DFT results

Compound, Space group, Case, Theory, Work function φ [eV]
Ni2ZnAl2, P-3m1, "(0001)-oriented surface, film 9.7 angstroms in thickness", r2SCAN, 4.39
La3Te2S, P-3m1, "(10-10) surface, 11.2 Å film", r2SCAN+SOC, 3.17